Relaxed structures from a DFT study of W substituting for Mo at the coincidence interface of tetragonal MoSi2(110) with Ti-terminated TiN(111)

They can include metastable forms and reference structures, such as a clean host or a free molecule. Learned potentials proposed many of the starting structures, and made any amorphous part.

A periodic cell (Mo23N27Si48Ti36W), relaxed in r2SCAN with the first 30 atoms held:
135
Lattice="9.0347 0 0 4.4959 7.8367 0 1.122 0.6498 23.1592" pbc="T T T"
N 4.575 0.824 18.735
N 7.619 0.826 18.731
N 10.599 6.022 18.735
N 1.582 0.815 18.808
N 3.077 3.427 18.798
N 6.093 3.426 18.796
N 9.101 3.43 18.808
N 4.576 6.045 18.796
N 7.597 6.046 18.795
Ti 10.593 7.781 19.708
Ti 4.598 2.538 19.904
Ti 7.581 2.529 19.942
Ti 9.111 5.201 19.949
Ti 12.098 5.189 19.904
Ti 7.618 7.779 19.949
Ti 13.574 7.781 19.942
Ti 10.602 2.553 20.034
Ti 6.102 5.18 20.008
Si 3.794 1.314 22.154
Si 8.425 1.292 22.162
Si 6.063 2.586 22.18
Si 10.635 5.101 22.154
Si 12.868 6.437 22.18
Si 8.304 6.455 22.191
Mo 10.596 7.782 22.228
Mo 3.839 3.869 22.322
Mo 8.341 3.868 22.303
Mo 6.079 7.775 22.303
Si 10.629 2.568 22.502
Si 6.068 5.16 22.481
Mo 3.845 1.249 1.342
Si 6.102 2.562 1.349
Si 8.347 3.868 1.347
Mo 10.604 5.178 1.342
Si 3.831 6.483 1.349
Si 8.358 6.486 1.299
Si 6.081 7.781 1.347
Si 10.59 7.779 1.293
Mo 8.344 1.246 1.383
Si 1.606 2.576 1.417
Si 3.814 3.855 1.409
Mo 6.106 5.182 1.381
Si 2.732 0.604 3.617
Si 7.232 0.603 3.625
Si 4.958 1.894 3.615
Si 9.47 1.899 3.63
Mo 2.709 3.216 3.633
Mo 7.224 3.213 3.627
Si 4.983 4.533 3.64
Si 9.49 4.535 3.617
Si 7.21 5.823 3.634
Si 11.717 5.824 3.615
Mo 4.954 7.134 3.627
Mo 9.47 7.132 3.615
Mo 3.841 1.257 5.886
Mo 8.356 1.255 5.88
Si 6.107 2.576 5.898
Si 10.63 2.572 5.883
Si 3.833 3.867 5.888
Si 8.332 3.866 5.894
Mo 6.091 5.175 5.898
Mo 10.607 5.174 5.886
Si 8.351 6.484 5.879
Si 12.88 6.483 5.896
Si 6.071 7.772 5.896
Si 10.578 7.774 5.873
Si 7.251 0.615 8.103
Si 9.459 1.894 8.096
Mo 2.721 3.225 8.132
Mo 9.455 7.124 8.134
Si 2.717 0.602 8.164
Si 4.964 1.909 8.163
Mo 7.219 3.22 8.168
Si 4.972 4.528 8.219
Si 9.477 4.525 8.163
Si 7.203 5.821 8.213
Si 11.733 5.825 8.162
Mo 4.958 7.13 8.168
Si 10.594 2.548 10.171
Si 10.614 7.801 10.192
Mo 8.348 1.251 10.348
Mo 3.846 1.251 10.367
Mo 6.088 5.175 10.445
W 10.604 5.183 10.376
Si 6.124 2.536 10.494
Si 3.766 3.825 10.515
Si 8.394 3.803 10.521
Si 8.374 6.504 10.485
Si 12.852 6.522 10.494
Si 6.048 7.857 10.521
Ti 10.62 2.567 12.638
Ti 4.607 2.588 12.735
Ti 9.071 5.175 12.723
Ti 12.139 5.173 12.73
Ti 7.572 7.756 12.728
Ti 10.581 7.773 12.665
Ti 7.59 2.58 12.771
Ti 13.621 7.765 12.771
Ti 6.089 5.172 12.966
N 3.085 1.687 13.866
N 6.094 1.69 13.879
N 9.112 1.69 13.876
N 4.569 4.29 13.944
N 7.612 4.293 13.94
N 10.606 4.302 13.871
N 6.085 6.931 13.939
N 9.087 6.908 13.879
N 12.106 6.909 13.879
Ti 4.599 0.817 15.041
Ti 10.604 6.047 15.041
Ti 1.579 0.815 15.097
Ti 7.596 0.812 15.056
Ti 3.084 3.43 15.087
Ti 6.087 3.412 15.134
Ti 9.101 3.428 15.097
Ti 4.562 6.045 15.133
Ti 7.608 6.051 15.132
N 4.569 2.558 16.336
N 7.618 2.559 16.339
N 10.611 2.559 16.337
N 9.107 5.156 16.337
N 12.1 5.155 16.336
N 7.577 7.797 16.337
N 10.593 7.781 16.297
N 13.618 7.799 16.338
N 6.091 5.173 16.378
Ti 6.1 1.705 17.541
Ti 9.076 6.902 17.542
Ti 12.121 6.908 17.541
Ti 3.086 1.688 17.579
Ti 9.105 1.686 17.589
Ti 4.592 4.305 17.619
Ti 7.589 4.3 17.634
Ti 10.608 4.301 17.578
Ti 6.079 6.908 17.634

A periodic cell (Mo23N27Si48Ti36W), relaxed in r2SCAN with the first 30 atoms held:
135
Lattice="9.0347 0 0 4.4959 7.8367 0 1.122 0.6498 23.1592" pbc="T T T"
N 4.575 0.824 18.735
N 7.619 0.826 18.731
N 10.599 6.022 18.735
N 1.582 0.815 18.808
N 3.077 3.427 18.798
N 6.093 3.426 18.796
N 9.101 3.43 18.808
N 4.576 6.045 18.796
N 7.597 6.046 18.795
Ti 10.593 7.781 19.708
Ti 4.598 2.538 19.904
Ti 7.581 2.529 19.942
Ti 9.111 5.201 19.949
Ti 12.098 5.189 19.904
Ti 7.618 7.779 19.949
Ti 13.574 7.781 19.942
Ti 10.602 2.553 20.034
Ti 6.102 5.18 20.008
Si 3.794 1.314 22.154
Si 8.425 1.292 22.162
Si 6.063 2.586 22.18
Si 10.635 5.101 22.154
Si 12.868 6.437 22.18
Si 8.304 6.455 22.191
Mo 10.596 7.782 22.228
Mo 3.839 3.869 22.322
Mo 8.341 3.868 22.303
Mo 6.079 7.775 22.303
Si 10.629 2.568 22.502
Si 6.068 5.16 22.481
Mo 3.845 1.249 1.342
Si 6.102 2.561 1.349
Si 8.348 3.868 1.347
Mo 10.604 5.178 1.342
Si 3.831 6.482 1.349
Si 8.358 6.486 1.3
Si 6.082 7.78 1.347
Si 10.59 7.779 1.293
Mo 8.345 1.246 1.383
Si 1.607 2.576 1.417
Si 3.815 3.855 1.409
Mo 6.106 5.182 1.381
Si 2.733 0.603 3.617
Si 7.234 0.602 3.625
Si 4.959 1.893 3.615
Si 9.471 1.898 3.63
Mo 2.71 3.215 3.633
Mo 7.226 3.213 3.628
Si 4.984 4.532 3.64
Si 9.491 4.534 3.617
Si 7.211 5.822 3.634
Si 11.718 5.823 3.615
Mo 4.955 7.133 3.628
Mo 9.472 7.131 3.614
Mo 3.842 1.255 5.885
Mo 8.358 1.253 5.88
Si 6.109 2.574 5.897
Si 10.633 2.57 5.881
Si 3.835 3.866 5.888
Si 8.335 3.865 5.895
Mo 6.093 5.173 5.898
Mo 10.609 5.172 5.885
Si 8.353 6.482 5.879
Si 12.881 6.481 5.898
Si 6.073 7.77 5.896
Si 10.579 7.772 5.871
Si 7.252 0.612 8.102
Si 9.463 1.893 8.095
Mo 2.723 3.222 8.129
Mo 9.458 7.122 8.131
Si 2.721 0.599 8.165
Si 4.965 1.907 8.163
Mo 7.223 3.218 8.171
Si 4.973 4.525 8.219
Si 9.482 4.525 8.165
Si 7.207 5.819 8.212
Si 11.733 5.821 8.164
Mo 4.959 7.127 8.171
Si 10.597 2.549 10.172
Si 10.616 7.793 10.192
Mo 3.849 1.249 10.368
W 8.35 1.248 10.358
Mo 6.091 5.172 10.443
Mo 10.607 5.179 10.369
Si 6.123 2.535 10.495
Si 3.764 3.825 10.514
Si 8.398 3.807 10.521
Si 8.383 6.5 10.485
Si 12.855 6.512 10.496
Si 6.054 7.852 10.522
Ti 10.621 2.564 12.641
Ti 4.606 2.587 12.735
Ti 9.066 5.173 12.728
Ti 12.142 5.173 12.736
Ti 7.571 7.755 12.728
Ti 10.578 7.772 12.666
Ti 7.592 2.575 12.767
Ti 13.618 7.77 12.767
Ti 6.089 5.174 12.965
N 3.086 1.687 13.867
N 6.095 1.691 13.878
N 9.111 1.69 13.881
N 4.569 4.292 13.943
N 7.612 4.294 13.94
N 10.606 4.302 13.866
N 6.085 6.931 13.94
N 9.086 6.908 13.88
N 12.107 6.91 13.879
Ti 4.598 0.817 15.042
Ti 10.604 6.046 15.042
Ti 1.58 0.815 15.098
Ti 7.595 0.812 15.055
Ti 3.083 3.432 15.087
Ti 6.088 3.413 15.133
Ti 9.101 3.43 15.097
Ti 4.562 6.047 15.133
Ti 7.608 6.052 15.132
N 4.57 2.559 16.336
N 7.618 2.559 16.339
N 10.611 2.558 16.337
N 9.107 5.156 16.337
N 12.1 5.155 16.335
N 7.576 7.798 16.337
N 10.593 7.781 16.296
N 13.618 7.799 16.339
N 6.091 5.173 16.377
Ti 6.1 1.705 17.542
Ti 9.076 6.902 17.542
Ti 12.121 6.908 17.541
Ti 3.086 1.689 17.579
Ti 9.104 1.686 17.588
Ti 4.592 4.305 17.619
Ti 7.589 4.3 17.634
Ti 10.608 4.301 17.579
Ti 6.079 6.907 17.634

A periodic cell (Mo23N27Si48Ti36W), relaxed in r2SCAN with the first 30 atoms held:
135
Lattice="9.0347 0 0 4.4959 7.8367 0 1.122 0.6498 23.1592" pbc="T T T"
N 4.575 0.824 18.735
N 7.619 0.826 18.731
N 10.599 6.022 18.735
N 1.582 0.815 18.808
N 3.077 3.427 18.798
N 6.093 3.426 18.796
N 9.101 3.43 18.808
N 4.576 6.045 18.796
N 7.597 6.046 18.795
Ti 10.593 7.781 19.708
Ti 4.598 2.538 19.904
Ti 7.581 2.529 19.942
Ti 9.111 5.201 19.949
Ti 12.098 5.189 19.904
Ti 7.618 7.779 19.949
Ti 13.574 7.781 19.942
Ti 10.602 2.553 20.034
Ti 6.102 5.18 20.008
Si 3.794 1.314 22.154
Si 8.425 1.292 22.162
Si 6.063 2.586 22.18
Si 10.635 5.101 22.154
Si 12.868 6.437 22.18
Si 8.304 6.455 22.191
Mo 10.596 7.782 22.228
Mo 3.839 3.869 22.322
Mo 8.341 3.868 22.303
Mo 6.079 7.775 22.303
Si 10.629 2.568 22.502
Si 6.068 5.16 22.481
Mo 3.845 1.248 1.342
Si 6.102 2.561 1.349
Si 8.348 3.867 1.347
Mo 10.604 5.177 1.342
Si 3.831 6.482 1.348
Si 8.358 6.485 1.3
Si 6.082 7.78 1.347
Si 10.59 7.778 1.293
Mo 8.345 1.245 1.383
Si 1.607 2.575 1.417
Si 3.815 3.854 1.409
Mo 6.106 5.182 1.381
Si 2.733 0.602 3.616
Si 7.233 0.601 3.625
Si 4.959 1.892 3.616
Si 9.471 1.897 3.631
Mo 2.71 3.213 3.633
Mo 7.226 3.211 3.627
Si 4.985 4.53 3.64
Si 9.491 4.533 3.618
Si 7.211 5.82 3.634
Si 11.717 5.822 3.614
Mo 4.955 7.131 3.629
Mo 9.471 7.13 3.615
Mo 3.842 1.254 5.885
Mo 8.358 1.252 5.88
Si 6.109 2.573 5.897
Si 10.631 2.57 5.883
Si 3.835 3.863 5.888
Si 8.335 3.863 5.895
Mo 6.093 5.172 5.898
Mo 10.609 5.171 5.885
Si 8.353 6.48 5.879
Si 12.88 6.479 5.895
Si 6.074 7.769 5.893
Si 10.579 7.772 5.873
Si 7.25 0.614 8.105
Si 9.461 1.894 8.098
Mo 2.722 3.221 8.13
Mo 9.457 7.121 8.132
Si 2.719 0.599 8.166
Si 4.965 1.905 8.165
Mo 7.222 3.218 8.171
Si 4.973 4.521 8.221
Si 9.482 4.523 8.166
Si 7.208 5.815 8.215
Si 11.732 5.821 8.165
W 4.959 7.124 8.174
Si 10.596 2.551 10.173
Si 10.614 7.794 10.193
Mo 8.349 1.249 10.348
Mo 3.847 1.249 10.369
Mo 6.091 5.168 10.444
Mo 10.605 5.18 10.369
Si 6.125 2.531 10.496
Si 3.763 3.824 10.515
Si 8.397 3.802 10.523
Si 8.38 6.498 10.484
Si 12.851 6.517 10.497
Si 6.049 7.855 10.522
Ti 10.621 2.566 12.639
Ti 4.607 2.588 12.734
Ti 9.067 5.175 12.727
Ti 12.144 5.174 12.734
Ti 7.573 7.755 12.727
Ti 10.58 7.776 12.665
Ti 7.589 2.58 12.771
Ti 13.62 7.767 12.771
Ti 6.089 5.175 12.966
N 3.086 1.688 13.866
N 6.094 1.692 13.88
N 9.111 1.692 13.876
N 4.568 4.292 13.943
N 7.612 4.295 13.939
N 10.606 4.303 13.866
N 6.084 6.933 13.939
N 9.086 6.909 13.879
N 12.106 6.91 13.879
Ti 4.599 0.818 15.041
Ti 10.604 6.047 15.041
Ti 1.579 0.817 15.097
Ti 7.595 0.813 15.056
Ti 3.083 3.432 15.085
Ti 6.087 3.414 15.133
Ti 9.101 3.429 15.096
Ti 4.562 6.047 15.134
Ti 7.607 6.053 15.132
N 4.569 2.559 16.336
N 7.618 2.56 16.339
N 10.611 2.559 16.337
N 9.107 5.157 16.337
N 12.1 5.155 16.336
N 7.576 7.798 16.337
N 10.592 7.781 16.297
N 13.618 7.8 16.339
N 6.09 5.174 16.378
Ti 6.1 1.705 17.541
Ti 9.076 6.902 17.542
Ti 12.121 6.908 17.541
Ti 3.086 1.689 17.578
Ti 9.105 1.686 17.589
Ti 4.592 4.305 17.619
Ti 7.589 4.3 17.633
Ti 10.608 4.301 17.578
Ti 6.079 6.908 17.634

A periodic cell (Mo23N27Si48Ti36W), relaxed in r2SCAN with the first 30 atoms held:
135
Lattice="9.0347 0 0 4.4959 7.8367 0 1.122 0.6498 23.1592" pbc="T T T"
N 4.575 0.824 18.735
N 7.619 0.826 18.731
N 10.599 6.022 18.735
N 1.582 0.815 18.808
N 3.077 3.427 18.798
N 6.093 3.426 18.796
N 9.101 3.43 18.808
N 4.576 6.045 18.796
N 7.597 6.046 18.795
Ti 10.593 7.781 19.708
Ti 4.598 2.538 19.904
Ti 7.581 2.529 19.942
Ti 9.111 5.201 19.949
Ti 12.098 5.189 19.904
Ti 7.618 7.779 19.949
Ti 13.574 7.781 19.942
Ti 10.602 2.553 20.034
Ti 6.102 5.18 20.008
Si 3.794 1.314 22.154
Si 8.425 1.292 22.162
Si 6.063 2.586 22.18
Si 10.635 5.101 22.154
Si 12.868 6.437 22.18
Si 8.304 6.455 22.191
Mo 10.596 7.782 22.228
Mo 3.839 3.869 22.322
Mo 8.341 3.868 22.303
Mo 6.079 7.775 22.303
Si 10.629 2.568 22.502
Si 6.068 5.16 22.481
Mo 3.845 1.249 1.343
Si 6.102 2.561 1.349
Si 8.348 3.868 1.347
Mo 10.604 5.178 1.343
Si 3.831 6.482 1.349
Si 8.358 6.486 1.299
Si 6.082 7.78 1.348
Si 10.59 7.779 1.293
Mo 8.345 1.246 1.383
Si 1.606 2.576 1.417
Si 3.814 3.855 1.409
Mo 6.106 5.182 1.381
Si 2.732 0.603 3.618
Si 7.233 0.602 3.624
Si 4.958 1.893 3.615
Si 9.47 1.898 3.631
Mo 2.709 3.214 3.633
Mo 7.225 3.212 3.627
Si 4.984 4.532 3.64
Si 9.491 4.534 3.618
Si 7.21 5.821 3.633
Si 11.717 5.823 3.615
Mo 4.955 7.132 3.628
Mo 9.471 7.131 3.616
Mo 3.841 1.256 5.885
Mo 8.357 1.253 5.88
Si 6.108 2.575 5.898
Si 10.631 2.57 5.882
Si 3.834 3.866 5.887
Si 8.334 3.864 5.896
Mo 6.092 5.173 5.898
Mo 10.608 5.171 5.885
Si 8.351 6.482 5.876
Si 12.881 6.481 5.898
Si 6.071 7.771 5.896
Si 10.58 7.773 5.87
Si 7.251 0.612 8.105
Si 9.46 1.892 8.097
Mo 2.722 3.222 8.13
W 9.455 7.122 8.133
Si 2.716 0.601 8.167
Si 4.965 1.91 8.164
Mo 7.221 3.219 8.171
Si 4.973 4.526 8.221
Si 9.481 4.521 8.167
Si 7.204 5.818 8.213
Si 11.734 5.82 8.165
Mo 4.958 7.126 8.171
Si 10.595 2.55 10.172
Si 10.621 7.797 10.201
Mo 8.35 1.249 10.349
Mo 3.847 1.251 10.369
Mo 6.09 5.172 10.445
Mo 10.607 5.179 10.369
Si 6.125 2.535 10.495
Si 3.763 3.825 10.516
Si 8.397 3.802 10.522
Si 8.378 6.498 10.485
Si 12.854 6.516 10.495
Si 6.049 7.855 10.522
Ti 10.621 2.565 12.638
Ti 4.607 2.587 12.734
Ti 9.067 5.175 12.726
Ti 12.143 5.173 12.734
Ti 7.573 7.754 12.726
Ti 10.58 7.774 12.668
Ti 7.589 2.579 12.771
Ti 13.621 7.765 12.771
Ti 6.089 5.173 12.966
N 3.086 1.687 13.866
N 6.094 1.691 13.88
N 9.111 1.69 13.876
N 4.568 4.291 13.944
N 7.612 4.293 13.939
N 10.606 4.302 13.866
N 6.085 6.932 13.939
N 9.086 6.908 13.88
N 12.107 6.91 13.88
Ti 4.598 0.817 15.042
Ti 10.604 6.046 15.042
Ti 1.579 0.816 15.096
Ti 7.596 0.813 15.056
Ti 3.083 3.431 15.086
Ti 6.087 3.413 15.134
Ti 9.102 3.429 15.096
Ti 4.562 6.046 15.134
Ti 7.607 6.052 15.132
N 4.569 2.558 16.336
N 7.618 2.559 16.339
N 10.611 2.559 16.337
N 9.107 5.156 16.337
N 12.1 5.155 16.336
N 7.576 7.798 16.337
N 10.593 7.781 16.297
N 13.618 7.799 16.339
N 6.091 5.173 16.378
Ti 6.1 1.705 17.541
Ti 9.076 6.902 17.542
Ti 12.121 6.908 17.541
Ti 3.086 1.688 17.578
Ti 9.105 1.686 17.589
Ti 4.592 4.305 17.619
Ti 7.589 4.3 17.634
Ti 10.608 4.301 17.578
Ti 6.079 6.908 17.634

A periodic cell (Mo23N27Si48Ti36W), relaxed in r2SCAN with the first 30 atoms held:
135
Lattice="9.0347 0 0 4.4959 7.8367 0 1.122 0.6498 23.1592" pbc="T T T"
N 4.575 0.824 18.735
N 7.619 0.826 18.731
N 10.599 6.022 18.735
N 1.582 0.815 18.808
N 3.077 3.427 18.798
N 6.093 3.426 18.796
N 9.101 3.43 18.808
N 4.576 6.045 18.796
N 7.597 6.046 18.795
Ti 10.593 7.781 19.708
Ti 4.598 2.538 19.904
Ti 7.581 2.529 19.942
Ti 9.111 5.201 19.949
Ti 12.098 5.189 19.904
Ti 7.618 7.779 19.949
Ti 13.574 7.781 19.942
Ti 10.602 2.553 20.034
Ti 6.102 5.18 20.008
Si 3.794 1.314 22.154
Si 8.425 1.292 22.162
Si 6.063 2.586 22.18
Si 10.635 5.101 22.154
Si 12.868 6.437 22.18
Si 8.304 6.455 22.191
Mo 10.596 7.782 22.228
Mo 3.839 3.869 22.322
Mo 8.341 3.868 22.303
Mo 6.079 7.775 22.303
Si 10.629 2.568 22.502
Si 6.068 5.16 22.481
Mo 3.845 1.249 1.343
Si 6.102 2.561 1.349
Si 8.348 3.867 1.347
Mo 10.604 5.178 1.343
Si 3.831 6.482 1.349
Si 8.358 6.486 1.299
Si 6.082 7.78 1.348
Si 10.59 7.779 1.293
Mo 8.344 1.246 1.383
Si 1.606 2.576 1.416
Si 3.815 3.855 1.409
Mo 6.106 5.182 1.381
Si 2.732 0.602 3.617
Si 7.233 0.602 3.625
Si 4.959 1.893 3.615
Si 9.47 1.897 3.629
Mo 2.709 3.214 3.634
Mo 7.225 3.212 3.628
Si 4.984 4.532 3.639
Si 9.49 4.534 3.617
Si 7.21 5.821 3.634
Si 11.717 5.823 3.615
Mo 4.954 7.132 3.628
Mo 9.471 7.13 3.614
Mo 3.842 1.254 5.885
Mo 8.357 1.253 5.879
Si 6.109 2.573 5.898
Si 10.629 2.568 5.88
Si 3.835 3.866 5.885
Si 8.333 3.865 5.896
Mo 6.091 5.173 5.898
Mo 10.608 5.172 5.885
Si 8.352 6.482 5.878
Si 12.88 6.482 5.898
Si 6.072 7.769 5.896
Si 10.579 7.772 5.872
Si 7.252 0.613 8.104
Si 9.461 1.892 8.097
W 2.723 3.222 8.131
Mo 9.456 7.122 8.133
Si 2.719 0.596 8.165
Si 4.967 1.905 8.166
Mo 7.221 3.218 8.171
Si 4.973 4.525 8.22
Si 9.478 4.525 8.165
Si 7.204 5.817 8.214
Si 11.731 5.824 8.166
Mo 4.958 7.126 8.171
Si 10.59 2.545 10.181
Si 10.615 7.793 10.192
Mo 8.349 1.248 10.349
Mo 3.847 1.247 10.369
Mo 6.088 5.17 10.445
Mo 10.604 5.179 10.369
Si 6.125 2.53 10.495
Si 3.764 3.825 10.514
Si 8.394 3.804 10.521
Si 8.379 6.498 10.486
Si 12.851 6.517 10.496
Si 6.049 7.851 10.521
Ti 10.621 2.565 12.641
Ti 4.607 2.587 12.733
Ti 9.067 5.175 12.728
Ti 12.144 5.173 12.733
Ti 7.573 7.755 12.727
Ti 10.581 7.774 12.664
Ti 7.589 2.579 12.771
Ti 13.621 7.765 12.771
Ti 6.09 5.174 12.966
N 3.086 1.687 13.867
N 6.094 1.691 13.88
N 9.111 1.69 13.877
N 4.569 4.292 13.943
N 7.612 4.294 13.94
N 10.606 4.303 13.867
N 6.085 6.932 13.94
N 9.087 6.909 13.88
N 12.107 6.91 13.88
Ti 4.599 0.817 15.042
Ti 10.604 6.047 15.042
Ti 1.579 0.816 15.097
Ti 7.596 0.813 15.056
Ti 3.083 3.432 15.086
Ti 6.087 3.413 15.133
Ti 9.101 3.429 15.097
Ti 4.562 6.046 15.134
Ti 7.607 6.052 15.133
N 4.57 2.558 16.336
N 7.618 2.559 16.339
N 10.611 2.559 16.337
N 9.107 5.156 16.337
N 12.1 5.155 16.336
N 7.577 7.798 16.338
N 10.593 7.781 16.297
N 13.618 7.799 16.339
N 6.091 5.173 16.378
Ti 6.1 1.705 17.541
Ti 9.076 6.902 17.542
Ti 12.121 6.908 17.541
Ti 3.086 1.689 17.578
Ti 9.105 1.686 17.589
Ti 4.592 4.305 17.619
Ti 7.589 4.3 17.634
Ti 10.608 4.301 17.578
Ti 6.079 6.908 17.634

A periodic cell (Mo23N27Si48Ti36W), relaxed in r2SCAN with the first 30 atoms held:
135
Lattice="9.0347 0 0 4.4959 7.8367 0 1.122 0.6498 23.1592" pbc="T T T"
N 4.575 0.824 18.735
N 7.619 0.826 18.731
N 10.599 6.022 18.735
N 1.582 0.815 18.808
N 3.077 3.427 18.798
N 6.093 3.426 18.796
N 9.101 3.43 18.808
N 4.576 6.045 18.796
N 7.597 6.046 18.795
Ti 10.593 7.781 19.708
Ti 4.598 2.538 19.904
Ti 7.581 2.529 19.942
Ti 9.111 5.201 19.949
Ti 12.098 5.189 19.904
Ti 7.618 7.779 19.949
Ti 13.574 7.781 19.942
Ti 10.602 2.553 20.034
Ti 6.102 5.18 20.008
Si 3.794 1.314 22.154
Si 8.425 1.292 22.162
Si 6.063 2.586 22.18
Si 10.635 5.101 22.154
Si 12.868 6.437 22.18
Si 8.304 6.455 22.191
Mo 10.596 7.782 22.228
Mo 3.839 3.869 22.322
Mo 8.341 3.868 22.303
Mo 6.079 7.775 22.303
Si 10.629 2.568 22.502
Si 6.068 5.16 22.481
Mo 3.845 1.248 1.341
Si 6.102 2.561 1.348
Si 8.348 3.867 1.347
Mo 10.604 5.178 1.341
Si 3.831 6.482 1.348
Si 8.358 6.486 1.299
Si 6.082 7.78 1.347
Si 10.59 7.779 1.292
Mo 8.345 1.246 1.382
Si 1.606 2.576 1.416
Si 3.814 3.854 1.409
Mo 6.106 5.182 1.38
Si 2.733 0.603 3.616
Si 7.233 0.601 3.623
Si 4.959 1.893 3.614
Si 9.471 1.897 3.629
Mo 2.71 3.214 3.631
Mo 7.225 3.212 3.626
Si 4.984 4.531 3.638
Si 9.491 4.534 3.616
Si 7.211 5.821 3.632
Si 11.717 5.823 3.614
Mo 4.955 7.132 3.626
Mo 9.471 7.13 3.613
Mo 3.842 1.254 5.883
Mo 8.358 1.252 5.877
Si 6.109 2.573 5.895
Si 10.631 2.569 5.881
Si 3.833 3.865 5.884
Si 8.335 3.864 5.893
Mo 6.092 5.173 5.897
Mo 10.608 5.171 5.883
Si 8.353 6.482 5.875
Si 12.88 6.481 5.895
Si 6.072 7.77 5.893
Si 10.58 7.772 5.871
Si 7.252 0.612 8.101
Si 9.461 1.892 8.094
Mo 2.721 3.22 8.126
Mo 9.458 7.122 8.128
Si 2.719 0.6 8.163
Si 4.965 1.904 8.162
Mo 7.223 3.217 8.167
Si 4.971 4.524 8.21
Si 9.482 4.522 8.163
Si 7.207 5.818 8.204
Si 11.731 5.822 8.162
Mo 4.958 7.127 8.167
Si 10.597 2.549 10.17
Si 10.616 7.793 10.19
Mo 8.35 1.248 10.346
Mo 3.848 1.248 10.367
W 6.089 5.171 10.435
Mo 10.606 5.179 10.367
Si 6.125 2.533 10.492
Si 3.769 3.827 10.507
Si 8.395 3.803 10.519
Si 8.377 6.497 10.477
Si 12.854 6.515 10.493
Si 6.05 7.851 10.519
Ti 10.62 2.565 12.638
Ti 4.607 2.587 12.734
Ti 9.067 5.174 12.727
Ti 12.143 5.172 12.734
Ti 7.573 7.756 12.727
Ti 10.582 7.774 12.663
Ti 7.59 2.578 12.772
Ti 13.62 7.767 12.772
Ti 6.089 5.174 12.983
N 3.086 1.687 13.866
N 6.094 1.691 13.88
N 9.111 1.69 13.876
N 4.566 4.29 13.946
N 7.614 4.292 13.942
N 10.606 4.302 13.865
N 6.085 6.935 13.942
N 9.086 6.908 13.879
N 12.107 6.909 13.88
Ti 4.599 0.817 15.041
Ti 10.604 6.047 15.04
Ti 1.579 0.816 15.098
Ti 7.595 0.812 15.055
Ti 3.082 3.431 15.086
Ti 6.087 3.412 15.137
Ti 9.102 3.428 15.097
Ti 4.561 6.047 15.138
Ti 7.609 6.053 15.136
N 4.569 2.558 16.337
N 7.619 2.559 16.34
N 10.611 2.559 16.339
N 9.108 5.156 16.338
N 12.099 5.154 16.337
N 7.577 7.798 16.338
N 10.592 7.781 16.297
N 13.618 7.8 16.34
N 6.091 5.173 16.38
Ti 6.1 1.704 17.541
Ti 9.076 6.902 17.542
Ti 12.121 6.908 17.541
Ti 3.086 1.688 17.579
Ti 9.105 1.686 17.589
Ti 4.592 4.305 17.62
Ti 7.589 4.3 17.634
Ti 10.608 4.301 17.578
Ti 6.079 6.907 17.635
